First-principles data

| Formula | System | Method | Remark | Oxygen-17 quadrupolar coupling C_Q [MHz] |
|---|---|---|---|---|
| amorphous GaZnO_x (Ga/Zn = 1/2) | O atom (bonded to 1 Ga and 2 Zn; 2.68 Å from the defect) at interstitial H (charge -1; as a hydroxyl; nearest metals Zn at 2.4 Å, Zn at 2.5 Å, Ga at 2.6 Å, Zn at 2.7 Å and Ga at 3.2 Å) | HSE06 on r2SCAN geometries | such values missed their lab check; a learned potential made the glass; the structure isn't a minimum in HSE06; metals trap two of the electrons, and in HSE06 such forms are almost never as stable as charge +1; includes a lasting rearrangement of the glass | 5.82 |